formula & symmetry & system & theory & remark & result \\
\hline
a-SiO2 (4.1 OH/nm²) & - & band of the O-H stretch of hydrogen-bonded OH bonded to Si (the lower in wavenumber of 2 such; one mode per cell) at the reacting site before the step O-H* + O-SiH3* → (O)2SiH2* + H2 (earlier: SiH3(NiPr2) binds at O-H and loses NiPr2 as HNiPr2), cell covering 1.5 square nanometres & r2SCAN+rVV10 & not checked against measurements; one small patch, and a learned potential made the glass & infrared band strength per cell for out-of-plane polarisation 0.0 km/mol \\
diamond cubic Si & Fd-3m, cubic & substitutional germanium adjacent to hydrogen in an interstitial position (Ge_Si–H_i), charge 0, spin 1/2, about C3v symmetry, nucleus: Si with 1 H at 1.58 Å and 3 Si at 2.32 Å, 3.29 Å from the atom with the most spin & hybrid DFT (HSE06) & this charge is never the stable one; probably depends on the cell's size; the isotropic part lacks core polarization & ²⁹Si A-tensor principal component of least magnitude -71.6 MHz; ²⁹Si A-tensor principal component of second-largest magnitude -71.6 MHz; largest-magnitude principal component of A(²⁹Si) -128 MHz \\
reaction Ru(acac)2(CO)2* → Ru(CH3C(O)CHC(CH2)O)(acac)(CO)2* + H* on Ru(0001) & - & acac: acetylacetonate & r2SCAN+rVV10//rev-vdW-DF2 & this method puts whole depositions too far uphill & energy change of the surface reaction, each species adsorbed on its own -1.80 eV \\
low-density a-InGaZnO4 model with ρ = 4.75 g·cm⁻³ & - & Ga atom (bonded to 4 O; 2.95 Å from the defect) at interstitial H (charge -1; as H on metal; nearest metals Zn at 1.7 Å, In at 2.2 Å, In at 2.2 Å, Ga at 2.9 Å and In at 3.3 Å) & HSE06 on r2SCAN geometries & such values missed their lab check; a learned potential made the glass; usually not the lowest form at this charge; includes a lasting rearrangement of the glass & C_Q (e²qQ/h) of ⁷¹Ga 16.4 MHz \\
monoclinic HfO2 & P21/c & Au on Hf's site, net spin 1 μB at charge -4 and 0 μB at charge -5 & DFT (r2SCAN) & it has rearranged away from the named sites; one charge is never the lowest (negative U); an unsure charge correction; this method missed its lab check & trap level Et − Ev (4−/5−) 3.39 eV; trap depth Ec − Et (4−/5−) 1.20 eV \\
Mo(NH3)(PF3)* dissociation to Mo(PF3)* + NH3* on β-Mo2N(001) (Mo/N termination) & - & - & harmonic transition-state theory on rev-vdW-DF2 & this method missed its lab check on barriers; the program warned about an electronic state & lg(k_rev/s⁻¹) at 300 °C, site-normalised, unit coverages 8.8 \\
the reaction (CH3)3CNH* → (CH3)3CN* + H* on Mo(321) & - & - & RPBE//rev-vdW-DF2 & - & forward barrier Ea,fwd, referenced to the adsorbed reactant 1.28 eV \\